DFT results

trigonal HfMo2O8 (hafnium molybdate) (space group P-3m1), nanosheet, 2 layers thick / MS0 / EA: 5.43 eV
orthorhombic Bi3Ca8AsO2 (space group Amm2) / EV93 / electron band mass: 0.24 m_e